Calculated properties

r²SCAN predicts that Pt4Pd3Rh (Immm) has a calculated energy gap of 0.0 eV.
r²SCAN predicts that V3Cr2TlS8 (Cm) has a stiffness matrix element C11 of 110 GPa, a stiffness matrix element C12 of 31.8 GPa, a stiffness matrix element C13 of 40.3 GPa, a stiffness matrix element C22 of 144 GPa, a stiffness matrix element C23 of 37.2 GPa and a stiffness matrix element C33 of 110 GPa.
r2SCAN+rVV10 predicts that RhCs2Se2 (Immm) has a net spin moment of 0.2 μB per atom.
r²SCAN predicts that Na3Tb3ZrS8 (R-3m) has a DOS effective mass md* of the conduction band of 0.79 m_0, a Nc at 300 K of 1.8e+19 per cm³, a gap to the next-higher conduction band of 0.12 eV, a hole mass of 0.99 m_0, a hole density-of-states effective mass of 2.4 m_0 and an effective DOS Nv (T = 300 K) of 9.2e+19 per cm³.